DFT results

Ruddlesden–Popper O7Sr3V2, +2.4% uniaxial strain along [100]
functional: r2SCAN
magnetic moment: 0.17 μB per atom

Bi2O6RuTi [R-3m]
functional: MACE-MPA-0+D3(BJ) (machine-learned potential)
formation energy: -1.70 eV per atom

CaY2Au2AgIn3 [Ima2]
functional: r2SCAN+rVV10+SOC
density of states within about 0.4 eV of the Fermi level: 0.419 states/eV per atom

CuOs4V5 [P4/mmm]
functional: LDA (VWN)
density of states within about 0.2 eV of the Fermi level: 1.266 states/eV per atom